## Pd3Rb2S4 (space group Fmmm, orthorhombic)
DFT-r2SCAN results
strongest infrared line: 293 cm-1
strongest infrared line's intensity: 164 km/mol
total infrared intensity: 638 km/mol
highest polar longitudinal frequency: 313 cm-1

## scheelite-type CrYO4
r2SCAN+U and HSE06 results
strongest infrared line: 759 cm-1
strongest infrared line's intensity: 3048 km/mol
total infrared intensity: 6449 km/mol
highest polar longitudinal frequency: 918 cm-1